[revPBE] chalcopyrite copper gallium sulfide (110) surface (space group I-42d, tetragonal), 3.8 Å film (remark: doubtful: it includes the strain energy of another functional's geometry): γ_surf = 0.2 J/m2